Computed values

Hg<sub>2</sub>SSe [P3m1, trigonal] | DFT-PBEsol | V/N 27.3 Å³ per atom
Mo2TeSSe2 [R3m], 1/1 SL | PBE+D3(BJ) | V/N 20.1 Å³ per atom
PtInNb<sub>6</sub> [Pm-3, cubic], superlattice with a 1 + 1 repeat | SevenNet-l3i5 (machine-learned potential) | K<sub>0</sub> 173 GPa
millerite-type nickel monoselenide | WC (remark: doubtful: it includes the strain energy of another functional's geometry) | ΔE<sub>f</sub> -0.33 eV atom⁻¹; vs experiment: NiSe (phase not stated): formation enthalpy = -14.7 kcal/mol, or -0.319 eV/atom (precipitated)
NiPtFeMn [R3m, rhombohedral] | DFT (LDA) (remark: not the ground state; doubtful: the average over energy may be far from the value at the Fermi level itself, and can even change the other way) | electronic DOS in a window of about ±0.4 eV centered on the Fermi energy 1.650 states/eV per atom
calcite-type gallium orthoborate | DFT-PBE (remark: doubtful) | hole effective mass (harmonic mean over directions) 1.433 mₑ
Co<sub>2</sub>Al<sub>2</sub>WTi [Imm2, orthorhombic], superlattice with a 1 + 1 repeat | MACE-MPA-0 (machine-learned potential) | ω<sub>max</sub>(Γ) of the simulation cell 475.2 cm^-1
Sc<sub>2</sub>MgO<sub>4</sub> [I4/mmm, tetragonal] | MACE-MPA-0 (machine-learned potential) | V/N 11.1 Å³ per atom